Calculated properties

We ran PBE+D4 on InGa3Al2N6 (space group P3m1) (+2.25% biaxial strain in the (0001) plane) and found that its effective mass of electrons is 0.17 mₑ.
We ran PBE on trigonal WTaSSe₃ (space group P3m1) (remark: doubtful: it includes the strain energy of another functional's geometry) and found that its formation enthalpy is -0.74 eV per atom.